Computed values

Interstitial Mo (Mo_i) in 4H-SiC (most stable geometry for each charge state) was studied in DD-r2SCAN (remark: the spin is unsure; not checked against measurements), where its transition level ε(2+/+) measured from the VBM equals 0.97 eV, its pressure dependence of the (+2/+1) level above E_V, d(E_T − E_V)/dP equals 1 meV/GPa and its d[E_C − ε(+2/+1)]/dP equals 2 meV/GPa.

Within HSE06 hybrid DFT, a Li dopant on a Hf site (Li_Hf) in HfO2 (Pca21) (remark: a charge may not be stable; the host's gap may be too narrow) is found to have a transition level ε(+/0) measured from the VBM of 1.06 eV, a transition level ε(+/0) measured down from the CBM of 5.01 eV, a transition level ε(0/−) measured from the VBM of 1.11 eV and a transition level ε(0/−) measured down from the CBM of 4.97 eV.